Calculated properties

Within the Bethe-Salpeter equation (on r2SCAN's bands), tetragonal Li2BeCl4 (space group I-4, tetragonal) (gap: G0W0) is found to have a lowest singlet exciton binding energy from the Bethe–Salpeter equation of 1.265 eV, a splitting between the lowest singlet and the lowest bright exciton of 0.000 meV, a total oscillator strength of the lowest bright exciton of 1.65 per nm³ and an energy of the lowest singlet exciton relative to the lowest triplet of 275.9 meV.

Within the Bethe-Salpeter equation (on r2SCAN's bands), orthorhombic Na3VO4 (space group Pmn2_1, orthorhombic) (gap: G0W0) is found to have a lowest singlet exciton binding energy from the Bethe–Salpeter equation of 3.389 eV, a splitting between the lowest singlet and the lowest bright exciton of 367 meV, an energy of the first non-dark singlet exciton relative to the lowest singlet of 367 meV, a total oscillator strength of the lowest bright exciton of 0.22 per nm³, an oscillator strength f of the lowest-energy bright exciton, maximized over light polarization of 0.7 per nm³ and an energy of the lowest singlet exciton relative to the lowest triplet of 342.2 meV.

rhombohedral NaUO3F (space group R3m, rhombohedral) was studied in the Bethe-Salpeter equation (on r2SCAN's bands), where its lowest singlet exciton binding energy from the Bethe–Salpeter equation equals 1.607 eV, its splitting between the lowest singlet and the lowest bright exciton equals 136 meV, its total oscillator strength of the lowest bright exciton equals 0.98 per nm³ and its energy of the lowest singlet exciton relative to the lowest triplet equals 623.5 meV.

monoclinic In(NH3)(NH2)F2 (space group Cm, monoclinic) was studied in the Bethe-Salpeter equation (on r2SCAN's bands), where its lowest singlet exciton binding energy from the Bethe–Salpeter equation equals 0.896 eV, its splitting between the lowest singlet and the lowest bright exciton equals 0.000 meV, its energy of the first non-dark singlet exciton relative to the lowest singlet equals 0.000 meV, its total oscillator strength of the lowest bright exciton equals 0.72 per nm³, its oscillator strength f of the lowest-energy bright exciton, maximized over light polarization equals 2.2 per nm³ and its energy of the lowest singlet exciton relative to the lowest triplet equals 180.0 meV.

hexagonal RaBa2Cl6 (space group P-62m, hexagonal) was studied in the Bethe-Salpeter equation (on r2SCAN's bands), where its lowest singlet exciton binding energy from the Bethe–Salpeter equation equals 0.649 eV, its splitting between the lowest singlet and the lowest bright exciton equals 0.000 meV, its total oscillator strength of the lowest bright exciton equals 0.39 per nm³, its oscillator strength f of the lowest-energy bright exciton, maximized over light polarization equals 0.6 per nm³ and its energy of the lowest singlet exciton relative to the lowest triplet equals 49.3 meV.

Within the Bethe-Salpeter equation (on r2SCAN's bands), cubic ordered BaZr0.5Ti0.5O3 (space group Fm-3m, cubic) is found to have a lowest singlet exciton binding energy from the Bethe–Salpeter equation of 0.523 eV, a splitting between the lowest singlet and the lowest bright exciton of 397 meV, a total oscillator strength of the lowest bright exciton of 2.30 per nm³ and an energy of the lowest singlet exciton relative to the lowest triplet of 49.9 meV.

orthorhombic NaOH was studied in the Bethe-Salpeter equation (on r2SCAN's bands), where its lowest singlet exciton binding energy from the Bethe–Salpeter equation equals 1.326 eV, its splitting between the lowest singlet and the lowest bright exciton equals 0.000 meV, its total oscillator strength of the lowest bright exciton equals 1.85 per nm³, its oscillator strength f of the lowest-energy bright exciton, maximized over light polarization equals 5.6 per nm³ and its energy of the lowest singlet exciton relative to the lowest triplet equals 243.9 meV.

monoclinic Hg2CdCl4 (space group C2/m, monoclinic) was studied in the Bethe-Salpeter equation (on r2SCAN's bands), where its lowest singlet exciton binding energy from the Bethe–Salpeter equation equals 0.705 eV, its splitting between the lowest singlet and the lowest bright exciton equals 0.000 meV, its energy of the first non-dark singlet exciton relative to the lowest singlet equals 0.000 meV, its total oscillator strength of the lowest bright exciton equals 4.86 per nm³, its oscillator strength f of the lowest-energy bright exciton, maximized over light polarization equals 14.6 per nm³ and its energy of the lowest singlet exciton relative to the lowest triplet equals 457.6 meV.

trigonal GeBrCl (space group P3m1, trigonal) was studied in the Bethe-Salpeter equation (on r2SCAN's bands), where its lowest singlet exciton binding energy from the Bethe–Salpeter equation equals 0.244 eV and its energy of the lowest singlet exciton relative to the lowest triplet equals 303.7 meV.

Within the Bethe-Salpeter equation (on r2SCAN's bands), Ge2BrCl7 (space group Pm) is found to have a lowest singlet exciton binding energy from the Bethe–Salpeter equation of 1.923 eV, a splitting between the lowest singlet and the lowest bright exciton of 843 meV and an energy of the lowest singlet exciton relative to the lowest triplet of 434.9 meV.

monoclinic CsHgSO4 (space group C2/m, monoclinic) was studied in the Bethe-Salpeter equation (on r2SCAN's bands), where its lowest singlet exciton binding energy from the Bethe–Salpeter equation equals 1.139 eV, its splitting between the lowest singlet and the lowest bright exciton equals 0.000 meV, its energy of the first non-dark singlet exciton relative to the lowest singlet equals 0.000 meV, its total oscillator strength of the lowest bright exciton equals 0.65 per nm³, its oscillator strength f of the lowest-energy bright exciton, maximized over light polarization equals 1.9 per nm³ and its energy of the lowest singlet exciton relative to the lowest triplet equals 863.1 meV.

Within the Bethe-Salpeter equation (on r2SCAN's bands), triclinic CaHgB4O8 (space group P-1, triclinic) is found to have a lowest singlet exciton binding energy from the Bethe–Salpeter equation of 1.319 eV, a splitting between the lowest singlet and the lowest bright exciton of 566 meV, an energy of the first non-dark singlet exciton relative to the lowest singlet of 566 meV, a total oscillator strength of the lowest bright exciton of 0.17 per nm³, an oscillator strength f of the lowest-energy bright exciton, maximized over light polarization of 0.5 per nm³ and an energy of the lowest singlet exciton relative to the lowest triplet of 455.8 meV.

Within the Bethe-Salpeter equation (on r2SCAN's bands), orthorhombic NaLiS (space group Pnma, orthorhombic) is found to have a lowest singlet exciton binding energy from the Bethe–Salpeter equation of 0.366 eV, a splitting between the lowest singlet and the lowest bright exciton of 0.000 meV, an energy of the first non-dark singlet exciton relative to the lowest singlet of 0.000 meV, a total oscillator strength of the lowest bright exciton of 1.65 per nm³, an oscillator strength f of the lowest-energy bright exciton, maximized over light polarization of 4.9 per nm³ and an energy of the lowest singlet exciton relative to the lowest triplet of 53.3 meV.

Within the Bethe-Salpeter equation (on r2SCAN's bands), orthorhombic KInBr2 (space group Pmmn, orthorhombic) is found to have a lowest singlet exciton binding energy from the Bethe–Salpeter equation of 0.668 eV, a splitting between the lowest singlet and the lowest bright exciton of 47 meV, an energy of the first non-dark singlet exciton relative to the lowest singlet of 47 meV, a total oscillator strength of the lowest bright exciton of 3.04 per nm³, an oscillator strength f of the lowest-energy bright exciton, maximized over light polarization of 9.1 per nm³ and an energy of the lowest singlet exciton relative to the lowest triplet of 387.5 meV.

Within the Bethe-Salpeter equation (on r2SCAN's bands), K2NiS2 (space group Immm) is found to have a lowest singlet exciton binding energy from the Bethe–Salpeter equation of 0.929 eV, an energy of the first non-dark singlet exciton relative to the lowest singlet of 780 meV and an energy of the lowest singlet exciton relative to the lowest triplet of 688.3 meV.

hexagonal BaTiSi3O9 (space group P6_3, hexagonal) (gap: G0W0) was studied in the Bethe-Salpeter equation (on r2SCAN's bands), where its lowest singlet exciton binding energy from the Bethe–Salpeter equation equals 1.824 eV, its splitting between the lowest singlet and the lowest bright exciton equals 188 meV, its energy of the first non-dark singlet exciton relative to the lowest singlet equals 106 meV, its total oscillator strength of the lowest bright exciton equals 0.14 per nm³, its oscillator strength f of the lowest-energy bright exciton, maximized over light polarization equals 0.4 per nm³ and its energy of the lowest singlet exciton relative to the lowest triplet equals 196.2 meV.

Within the Bethe-Salpeter equation (on r2SCAN's bands), tetragonal CsClF2 (space group P4/mmm, tetragonal) is found to have a lowest singlet exciton binding energy from the Bethe–Salpeter equation of 3.659 eV, a splitting between the lowest singlet and the lowest bright exciton of 2627 meV, an energy of the first non-dark singlet exciton relative to the lowest singlet of 2627 meV, a total oscillator strength of the lowest bright exciton of 0.20 per nm³, an oscillator strength f of the lowest-energy bright exciton, maximized over light polarization of 0.3 per nm³ and an energy of the lowest singlet exciton relative to the lowest triplet of 950.8 meV.

Within the Bethe-Salpeter equation (on r2SCAN's bands), rhombohedral SnP2S6 (space group R3, rhombohedral) is found to have a lowest singlet exciton binding energy from the Bethe–Salpeter equation of 0.346 eV.

Within the Bethe-Salpeter equation (on r2SCAN's bands), cubic KBaAs (space group F-43m, cubic) is found to have a lowest singlet exciton binding energy from the Bethe–Salpeter equation of 0.379 eV, a splitting between the lowest singlet and the lowest bright exciton of 98 meV, an energy of the first non-dark singlet exciton relative to the lowest singlet of 70 meV, a total oscillator strength of the lowest bright exciton of 0.17 per nm³, an oscillator strength f of the lowest-energy bright exciton, maximized over light polarization of 0.2 per nm³ and an energy of the lowest singlet exciton relative to the lowest triplet of 14.8 meV.

cubic TlF (space group Fm-3m, cubic) was studied in the Bethe-Salpeter equation (on r2SCAN's bands), where its lowest singlet exciton binding energy from the Bethe–Salpeter equation equals 0.228 eV, its splitting between the lowest singlet and the lowest bright exciton equals 0.000 meV and its total oscillator strength of the lowest bright exciton equals 2.12 per nm³.

Within the Bethe-Salpeter equation (on r2SCAN's bands), dolomite-type BaTi(BO3)2 is found to have a lowest singlet exciton binding energy from the Bethe–Salpeter equation of 1.200 eV, a splitting between the lowest singlet and the lowest bright exciton of 414 meV, a total oscillator strength of the lowest bright exciton of 0.27 per nm³, an oscillator strength f of the lowest-energy bright exciton, maximized over light polarization of 0.4 per nm³ and an energy of the lowest singlet exciton relative to the lowest triplet of 63.1 meV.

orthorhombic NbOBr3 (space group Imm2, orthorhombic) was studied in the Bethe-Salpeter equation (on r2SCAN's bands), where its lowest singlet exciton binding energy from the Bethe–Salpeter equation equals 1.039 eV, its splitting between the lowest singlet and the lowest bright exciton equals 208 meV, its total oscillator strength of the lowest bright exciton equals 0.61 per nm³, its oscillator strength f of the lowest-energy bright exciton, maximized over light polarization equals 1.8 per nm³ and its energy of the lowest singlet exciton relative to the lowest triplet equals 450.9 meV.

delafossite CuInO2 (space group R-3m) was studied in the Bethe-Salpeter equation (on r2SCAN's bands), where its lowest singlet exciton binding energy from the Bethe–Salpeter equation equals 0.275 eV and its energy of the lowest singlet exciton relative to the lowest triplet equals 43.7 meV.

antifluorite Rb2O was studied in the Bethe-Salpeter equation (on r2SCAN's bands), where its lowest singlet exciton binding energy from the Bethe–Salpeter equation equals 0.616 eV.

orthorhombic Sb2O3 (space group Iba2, orthorhombic) was studied in the Bethe-Salpeter equation (on r2SCAN's bands), where its lowest singlet exciton binding energy from the Bethe–Salpeter equation equals 0.265 eV.

Within the Bethe-Salpeter equation (on r2SCAN's bands), bertrandite (Be4Si2O7(OH)2) (gap: G0W0) is found to have a lowest singlet exciton binding energy from the Bethe–Salpeter equation of 0.990 eV, a splitting between the lowest singlet and the lowest bright exciton of 0.000 meV, an energy of the first non-dark singlet exciton relative to the lowest singlet of 0.000 meV and an energy of the lowest singlet exciton relative to the lowest triplet of 293.8 meV.

Within the Bethe-Salpeter equation (on r2SCAN's bands), Ba3TiGe2O9 (space group C2/c) (gap: G0W0) is found to have a lowest singlet exciton binding energy from the Bethe–Salpeter equation of 2.181 eV, a splitting between the lowest singlet and the lowest bright exciton of 1299 meV, an energy of the first non-dark singlet exciton relative to the lowest singlet of 0.000 meV and an energy of the lowest singlet exciton relative to the lowest triplet of 138.1 meV.

Within the Bethe-Salpeter equation (on r2SCAN's bands), SrZnBr4 (space group I41/a) is found to have a lowest singlet exciton binding energy from the Bethe–Salpeter equation of 0.538 eV.

triclinic Li3Ge4Br11 (space group P-1, triclinic) was studied in the Bethe-Salpeter equation (on r2SCAN's bands), where its lowest singlet exciton binding energy from the Bethe–Salpeter equation equals 0.456 eV, its splitting between the lowest singlet and the lowest bright exciton equals 0.000 meV, its energy of the first non-dark singlet exciton relative to the lowest singlet equals 0.000 meV, its total oscillator strength of the lowest bright exciton equals 1.52 per nm³, its oscillator strength f of the lowest-energy bright exciton, maximized over light polarization equals 4.6 per nm³ and its energy of the lowest singlet exciton relative to the lowest triplet equals 384.6 meV.

triclinic ordered Rb0.5Na0.5PO3 (space group P1, triclinic) was studied in the Bethe-Salpeter equation (on r2SCAN's bands), where its lowest singlet exciton binding energy from the Bethe–Salpeter equation equals 1.425 eV, its splitting between the lowest singlet and the lowest bright exciton equals 0.000 meV, its total oscillator strength of the lowest bright exciton equals 0.15 per nm³ and its energy of the lowest singlet exciton relative to the lowest triplet equals 274.6 meV.

rhombohedral NaYS2 (space group R-3m, rhombohedral) was studied in the Bethe-Salpeter equation (on r2SCAN's bands), where its lowest singlet exciton binding energy from the Bethe–Salpeter equation equals 0.539 eV, its energy spacing from the lowest singlet (S_1) to the first bright excitonic state equals 0.000 meV, its total oscillator strength of the lowest bright exciton equals 0.38 per nm³, its oscillator strength f of the lowest-energy bright exciton, maximized over light polarization equals 0.6 per nm³ and its energy of the lowest singlet exciton relative to the lowest triplet equals 115.0 meV.

tetragonal ThNI (space group P4/nmm, tetragonal) was studied in the Bethe-Salpeter equation (on r2SCAN's bands), where its lowest singlet exciton binding energy from the Bethe–Salpeter equation equals 0.185 eV and its energy of the lowest singlet exciton relative to the lowest triplet equals 7.8 meV.